Calculated properties

We ran r2SCAN with spin–orbit coupling on Cs7O (P-6m2) (r2SCAN structure) and found that its ballistic conductance per unit area across the (0001) plane is 0.0983 ×10¹⁵ S/m², its ballistic conductance per unit area across the (10-10) plane is 0.104 ×10¹⁵ S/m², its ballistic conductance per unit area across the (11-20) plane is 0.107 ×10¹⁵ S/m² and its ballistic conductance per unit area across the (10-11) plane is 0.110 ×10¹⁵ S/m².
We ran DFT-r2SCAN on PbCa (P4/mmm, #123) (r2SCAN structure) (remark: the lattice has imaginary phonons at 295 K in one or more functionals) and found that its ballistic conductance per unit area across the (001) plane is 0.212 ×10¹⁵ S/m², its ballistic conductance per unit area across the (100) plane is 0.542 ×10¹⁵ S/m², its ballistic conductance per unit area across the (110) plane is 0.633 ×10¹⁵ S/m², its ballistic conductance per unit area across the (101) plane is 0.478 ×10¹⁵ S/m² and its ballistic conductance per unit area across the (111) plane is 0.589 ×10¹⁵ S/m².
When AlScAg2 (Fm-3m, #225) is calculated with LAK (remark: not checked against measurements), the ballistic conductance per unit area across the (001) plane is 0.470 ×10¹⁵ S/m², the ballistic conductance per unit area across the (110) plane is 0.485 ×10¹⁵ S/m², the ballistic conductance per unit area across the (111) plane is 0.517 ×10¹⁵ S/m² and the mean ballistic G/A, averaged over all planes is 0.493 ×10¹⁵ S/m².
When L10 HgPd (r2SCAN structure) is calculated with DFT-HSE06, the ballistic conductance per unit area across the (001) plane is 0.750 ×10¹⁵ S/m², the ballistic conductance per unit area across the (100) plane is 0.588 ×10¹⁵ S/m², the ballistic conductance per unit area across the (110) plane is 0.490 ×10¹⁵ S/m², the ballistic conductance per unit area across the (101) plane is 0.593 ×10¹⁵ S/m² and the ballistic conductance per unit area across the (111) plane is 0.576 ×10¹⁵ S/m².